| crystal | space group | system | functional | result | measured |
|---|---|---|---|---|---|
| TaW3Mo4 | Pmmm | on the lattice of TaNb3Mo4 | AM05 | calculated band gap 0.00 eV | - |
| ZrNbV4 | F-43m | -1% uniaxial strain along [111] | HSE06 | atomic volume 15.5 Å³/atom | - |
| TiRuTe | F-43m | on the lattice of TiFeTe | QSGW | calculated band gap 1.46 eV | - |
| Ir3Ga2Al | P4/mmm | +1.5% biaxial strain in the (001) plane | TM | calculated band gap 0.00 eV | - |
| Mo2TiSi3 | Amm2 | +0.75% uniaxial strain along [010] | HSE06 | calculated band gap 0.00 eV | - |
| GaO | Immm | at 4 GPa | evGW0@r²SCAN | calculated band gap 4.09 eV | - |
| 3R-MoTe2 | R3m | -1.5% biaxial strain in the (0001) plane | r²SCAN+rVV10 | a 3.497 Å; length of lattice vector c 21.61 Å; density ρ 7.644 g/cm3; mean nearest-neighbour distance 2.714 Å; shortest Mo–X distance (X in the first shell) 2.714 Å; longest center-to-vertex distance in the Mo coordination polyhedron 2.715 Å | unstrained MoTe2 (hexagonal, P63/mmc): density 7.7 g/cm³ (298 K) |
| Hf8CoRhZn2 | I4/mmm | - | GAM | formation energy -0.24 eV per atom | - |
| MoVSe2Te2 | P3m1 | - | SCAN+rVV10 | density of states within about 0.2 eV of the Fermi energy 0.142 states/eV per atom; near-E_F spin polarization -15.21 %; largest local spin magnetic moment μ_spin 1.109 μ_B | - |
| HgS | Pmmn | on the lattice of HgSe | PBEsol | mean nearest-neighbour distance 2.567 Å; average S-site bond length (4 nearest neighbors) 2.663 Å | - |
| CsCl-type LuZn | - | - | r2SCAN | total EPC strength λ 0.380; mean free path l_e of conduction electrons at 300 K 5.643 nm | - |
| SrCaCd | P4/nmm | - | r2SCAN | lowest zone-center optical phonon frequency (negative if imaginary) 57.82 1/cm | - |